Calculations on BaPbPBr (Pmm2) with PBEsol+D3(BJ) yield a volume of 41.7 Å³ per atom.